Calculated properties

compound & space group & method & total spin mag. moment incl. SO coupling [μB per formula unit] \\
\hline
Y3Sc3IrTe2 & P-62m & r²SCAN & 1.21 \\
monoclinic AuCaSr3 & Cm & r²SCAN & 0.05 \\
monoclinic Zn3V4Hf2C3 & C2/c & r²SCAN & 0.89 \\
Y4CTe & C2/c & r²SCAN & 0.37 \\